Relaxed structures from a DFT study of AlI3 adsorbed on Al/Sc-terminated Al3Sc(111) precovered with 7.7 Br per nm²

They can include metastable forms and reference structures, such as a clean host or a free molecule. Learned potentials proposed many of the starting structures, and made any amorphous part.

A slab (Al49Br9I3Sc16), relaxed in rev-vdW-DF2 with the first 32 atoms held:
77
Lattice="11.5808 0 0 -5.7904 10.0292 0 0 0 25" pbc="T T F"
Sc 0 0 6
Al 2.895 0 6
Sc 5.79 0 6
Al 8.686 0 6
Al -1.448 2.507 6
Al 1.448 2.507 6
Al 4.343 2.507 6
Al 7.238 2.507 6
Sc -2.895 5.015 6
Al 0 5.015 6
Sc 2.895 5.015 6
Al 5.79 5.015 6
Al -4.343 7.522 6
Al -1.448 7.522 6
Al 1.448 7.522 6
Al 4.343 7.522 6
Al 1.448 0.836 8.364
Al 4.343 0.836 8.364
Al 7.238 0.836 8.364
Al 10.133 0.836 8.364
Sc 0 3.343 8.364
Al 2.895 3.343 8.364
Sc 5.79 3.343 8.364
Al 8.686 3.343 8.364
Al -1.448 5.85 8.364
Al 1.448 5.85 8.364
Al 4.343 5.85 8.364
Al 7.238 5.85 8.364
Sc -2.895 8.358 8.364
Al 0 8.358 8.364
Sc 2.895 8.358 8.364
Al 5.79 8.358 8.364
Sc 2.904 1.648 10.742
Al 5.793 1.635 10.723
Al 0.013 1.653 10.743
Al -1.471 4.204 10.679
Al 4.32 4.187 10.736
Al 2.88 6.658 10.678
Sc 5.76 6.686 10.748
Al -1.426 9.196 10.687
Al 4.342 9.223 10.75
Sc 8.689 1.7 10.755
Al 1.445 4.19 10.755
Al 7.243 4.181 10.752
Al -2.893 6.679 10.757
Al -4.364 9.185 10.759
Al 1.435 9.194 10.765
Sc -0.008 6.69 10.864
Al 1.44 2.529 13.026
Al 4.384 2.535 13.007
Al -1.372 2.588 12.995
Al 5.776 4.98 13.05
Al 7.237 7.519 13.032
Al 4.222 7.563 12.982
Al -2.866 9.935 13.029
Al 8.656 0.017 13.063
Al 7.177 2.518 13.075
Al -0.022 4.924 13.146
Al -1.551 7.592 13.139
Al 1.532 7.57 13.14
Sc 5.779 -0.001 13.223
Sc 11.57 0.007 13.217
Sc 2.887 5.016 13.187
Sc 8.676 5.014 13.189
Br 1.606 1.186 15.139
Br 9.764 0.759 15.189
Br 6.064 8.076 15.166
Br 7.857 3.551 15.276
Br 1.142 4.861 15.328
Br 4.582 5.059 15.258
Br -2.068 6.536 15.306
Br 0.96 8.521 15.337
Br 4.998 1.466 15.441
Al 4.625 1.116 18.029
I -2.543 9.059 18.188
I 3.398 3.242 18.54
I 7.041 0.958 18.675

A slab (Al49Br9I3Sc16), relaxed in rev-vdW-DF2 with the first 32 atoms held:
77
Lattice="11.5808 0 0 -5.7904 10.0292 0 0 0 25" pbc="T T F"
Sc 0 0 6
Al 2.895 0 6
Sc 5.79 0 6
Al 8.686 0 6
Al -1.448 2.507 6
Al 1.448 2.507 6
Al 4.343 2.507 6
Al 7.238 2.507 6
Sc -2.895 5.015 6
Al 0 5.015 6
Sc 2.895 5.015 6
Al 5.79 5.015 6
Al -4.343 7.522 6
Al -1.448 7.522 6
Al 1.448 7.522 6
Al 4.343 7.522 6
Al 1.448 0.836 8.364
Al 4.343 0.836 8.364
Al 7.238 0.836 8.364
Al 10.133 0.836 8.364
Sc 0 3.343 8.364
Al 2.895 3.343 8.364
Sc 5.79 3.343 8.364
Al 8.686 3.343 8.364
Al -1.448 5.85 8.364
Al 1.448 5.85 8.364
Al 4.343 5.85 8.364
Al 7.238 5.85 8.364
Sc -2.895 8.358 8.364
Al 0 8.358 8.364
Sc 2.895 8.358 8.364
Al 5.79 8.358 8.364
Al 5.816 1.648 10.744
Al 0.014 1.679 10.733
Al 4.306 4.187 10.708
Al 7.275 4.208 10.745
Al -2.872 6.64 10.72
Al 2.893 6.645 10.732
Sc -0.012 6.697 10.715
Sc 5.788 6.686 10.734
Al -4.373 9.218 10.727
Al 1.403 9.188 10.741
Al 4.357 9.23 10.709
Al -1.439 9.259 10.736
Sc 2.887 1.707 10.784
Sc 8.691 1.673 10.767
Al -1.448 4.185 10.761
Al 1.424 4.185 10.755
Al 4.267 7.514 12.938
Al -1.53 7.57 12.937
Al 2.871 0.018 13.048
Al 7.208 2.528 13.013
Al 4.401 2.579 13.014
Al 5.832 4.946 12.989
Al 1.436 7.482 13.035
Al -4.296 7.563 12.952
Al 2.9 9.939 12.982
Al -1.403 2.554 13.086
Al 0.087 4.981 13.058
Al 1.328 2.493 13.197
Sc 2.89 4.975 13.202
Sc 5.777 10.026 13.165
Sc 5.785 0.006 13.272
Sc -2.833 5.004 13.296
Br 3.819 6.614 15.138
Br -4.812 8.452 15.142
Br 3.854 0.048 15.245
Br 9.772 0.044 15.165
Br 6.776 1.689 15.244
Br 6.807 5.082 15.228
Br -1.738 6.645 15.158
Br 0.997 8.368 15.232
Br 3.694 3.34 15.347
I -1.758 3.336 15.77
Al 1.008 3.067 15.894
I 1.233 5.19 17.336
I 1.102 1.171 17.605

A slab (Al49Br9I3Sc16), relaxed in rev-vdW-DF2 with the first 32 atoms held:
77
Lattice="11.5808 0 0 -5.7904 10.0292 0 0 0 25" pbc="T T F"
Sc 0 0 6
Al 2.895 0 6
Sc 5.79 0 6
Al 8.686 0 6
Al -1.448 2.507 6
Al 1.448 2.507 6
Al 4.343 2.507 6
Al 7.238 2.507 6
Sc -2.895 5.015 6
Al 0 5.015 6
Sc 2.895 5.015 6
Al 5.79 5.015 6
Al -4.343 7.522 6
Al -1.448 7.522 6
Al 1.448 7.522 6
Al 4.343 7.522 6
Al 1.448 0.836 8.364
Al 4.343 0.836 8.364
Al 7.238 0.836 8.364
Al 10.133 0.836 8.364
Sc 0 3.343 8.364
Al 2.895 3.343 8.364
Sc 5.79 3.343 8.364
Al 8.686 3.343 8.364
Al -1.448 5.85 8.364
Al 1.448 5.85 8.364
Al 4.343 5.85 8.364
Al 7.238 5.85 8.364
Sc -2.895 8.358 8.364
Al 0 8.358 8.364
Sc 2.895 8.358 8.364
Al 5.79 8.358 8.364
Al 5.788 1.647 10.745
Sc 8.691 1.698 10.746
Al -1.466 4.2 10.677
Al 4.321 4.194 10.735
Al 7.254 4.191 10.742
Al 2.883 6.668 10.683
Al -1.426 9.19 10.682
Al 4.346 9.227 10.743
Sc 2.91 1.645 10.752
Al 0.018 1.651 10.755
Al 1.452 4.186 10.757
Al -2.893 6.688 10.765
Sc 5.765 6.686 10.756
Al -4.372 9.186 10.752
Al 1.435 9.19 10.754
Sc -0.004 6.68 10.86
Al 4.204 7.569 12.948
Al 8.655 0.002 13.042
Al 1.451 2.516 13.032
Al 4.372 2.531 13.049
Al -1.373 2.576 12.982
Al -2.878 9.904 13.001
Al 7.203 2.518 13.053
Al -0.015 4.901 13.142
Al 5.787 4.97 13.061
Al 7.238 7.509 13.069
Al -1.533 7.576 13.135
Al 1.523 7.571 13.145
Sc 2.888 5.022 13.188
Sc 8.683 5.008 13.181
Sc -0.016 10.022 13.186
Sc 5.784 10.004 13.27
Br 9.729 0.677 15.182
Br 1.522 1.291 15.178
Br 4.918 1.494 15.26
Br 7.867 3.51 15.262
Br 1.159 4.922 15.325
Br 4.586 5.106 15.261
Br -2.027 6.501 15.299
Br 0.931 8.563 15.335
Br 6.242 8.065 15.389
Al -4.66 8.147 18.022
I -2.464 9.343 18.105
I 6.987 5.687 18.475
I 4.898 9.406 18.781

A slab (Al49Br9I3Sc16), relaxed in rev-vdW-DF2 with the first 32 atoms held:
77
Lattice="11.5808 0 0 -5.7904 10.0292 0 0 0 25" pbc="T T F"
Sc 0 0 6
Al 2.895 0 6
Sc 5.79 0 6
Al 8.686 0 6
Al -1.448 2.507 6
Al 1.448 2.507 6
Al 4.343 2.507 6
Al 7.238 2.507 6
Sc -2.895 5.015 6
Al 0 5.015 6
Sc 2.895 5.015 6
Al 5.79 5.015 6
Al -4.343 7.522 6
Al -1.448 7.522 6
Al 1.448 7.522 6
Al 4.343 7.522 6
Al 1.448 0.836 8.364
Al 4.343 0.836 8.364
Al 7.238 0.836 8.364
Al 10.133 0.836 8.364
Sc 0 3.343 8.364
Al 2.895 3.343 8.364
Sc 5.79 3.343 8.364
Al 8.686 3.343 8.364
Al -1.448 5.85 8.364
Al 1.448 5.85 8.364
Al 4.343 5.85 8.364
Al 7.238 5.85 8.364
Sc -2.895 8.358 8.364
Al 0 8.358 8.364
Sc 2.895 8.358 8.364
Al 5.79 8.358 8.364
Al 5.789 1.649 10.747
Al 0.019 1.653 10.743
Sc 8.696 1.701 10.749
Al -1.463 4.207 10.678
Al 4.321 4.193 10.735
Al 7.252 4.189 10.743
Al -2.893 6.673 10.739
Al 2.882 6.662 10.672
Sc 5.761 6.685 10.749
Al -1.429 9.188 10.688
Sc 2.909 1.652 10.756
Al 1.445 4.188 10.755
Al -4.359 9.181 10.759
Al 1.438 9.196 10.753
Al 4.347 9.222 10.75
Sc 0 6.692 10.865
Al 8.661 0.012 13.046
Al 1.444 2.528 13.039
Al 7.203 2.529 13.048
Al -1.365 2.594 12.988
Al 5.776 4.981 13.049
Al -4.331 7.511 13.04
Al 4.228 7.561 12.992
Al -2.875 9.929 13.02
Al 4.373 2.533 13.057
Al -0.03 4.934 13.147
Al -1.556 7.592 13.12
Sc 11.572 0.009 13.213
Sc 2.879 5.025 13.171
Sc 8.68 5.019 13.203
Al 1.544 7.577 13.157
Sc -0.009 10.021 13.188
Br 9.752 0.749 15.179
Br 1.582 1.185 15.158
Br 6.035 8.072 15.153
Br 4.949 1.485 15.266
Br 7.853 3.532 15.262
Br 1.135 4.881 15.32
Br 4.566 5.046 15.261
Br 0.926 8.543 15.344
Br -2.106 6.556 15.458
Al -2.441 6.856 18.124
I -2.351 9.354 18.242
I 6.899 5.793 18.45
I -0.441 5.581 18.903
